Q: What does HSE06 give for the (001) facet of gallium vanadate (GaVO4) (space group C2/m) (18.6 Å film)?
A: The conduction band minimum below the vacuum level is 4.16 eV.

Q: What does GGA-PBEsol give for the (001) facet of calcium peroxide (CaO2) (space group Immm) (13.7 Å film)?
A: The conduction band minimum below the vacuum level is 2.08 eV.

Q: What does optB88-vdW give for the (001) CsAuSe2S surface (space group C2/c) (3.5 Å film)?
A: The conduction band minimum below the vacuum level is 2.89 eV.

Task: estimate the WC result for the (110) B2NP surface (space group Pmc2_1) (5.0 Å film).
Answer: conduction band minimum below the vacuum level 3.24 eV